Computed values

Crystal; Method; Remark; Rate per path of descending the step by a hop (25 °C) [s⁻¹]; Rate per path of descending the step by a hop (100 °C) [s⁻¹]; Rate per path of descending the step by a hop (250 °C) [s⁻¹]; Rate per path of descending the step by a hop (400 °C) [s⁻¹]
stepped Au(100) surface with a single Cr adatom at a close-packed step; transition-state theory on RPBE with r2SCAN+rVV10's prefactor; the same calculation in r2SCAN+rVV10 missed its lab check on barriers; 0.11; 61; 79000; 4.2e+06
isolated Hf(ads) at step B (triangular microfacet) of Pt(111); transition-state theory on RPBE with PBEsol's prefactor; "the same calculation in r2SCAN+rVV10 missed its lab check on barriers; a lower route may have been missed; the adatom is metastable, as it's lower once it enters or rearranges the surface; the program warned about an electronic state"; 0.88; 260; 170000; 6.3e+06